Computed values

## NiGa/InP(110)
r2SCAN results
interface energy: 0.923 J/m²

## In4Te3(010)/PbSe(100) interface
r²SCAN+rVV10 results
work of separation: 0.285 J/m²
shortest distance across: 3.22 Å
interface dipole: 0.335 eV

## GaTe/PtTe2 heterobilayer
r²SCAN+rVV10 results
binding energy: 12.8 meV/Å²
spacing: 3.81 Å
interface dipole: -0.114 eV

## Mg(10-11) deposited on ferroelectric orthorhombic ZrO2(110), coincidence cell 3
r²SCAN+rVV10 with HSE06 band edges results
remark: this method failed a lab check: a barrier's change between two metals on one substrate
electron barrier: 1.25 eV
hole barrier: 4.25 eV
experimental value: Mg on ZrO2: Schottky barrier for electrons = 2.6 eV (ALD film on (100) Si, internal photoemission)